DFT results

According to r2SCAN+rVV10 with HSE06 band edges, interstitial Co in 1T-HfS2 (P-3m1) (in the growth that favours it most, with chemical potentials relative to the elements of 0 eV for Co) (remark: a lower state may be missing; not checked against measurements) has a defect formation energy at the valence band maximum (q = +3) of -1.38 eV, a defect formation energy at the valence band maximum (q = +2) of -1.78 eV, a defect formation energy at the valence band maximum (q = +1) of -1.20 eV, a defect formation energy at the valence band maximum (q = 0) of 0.52 eV, a defect formation energy at the valence band maximum (q = -1) of 2.11 eV and an energy of defect formation with the Fermi level at the gap centre of -0.28 eV.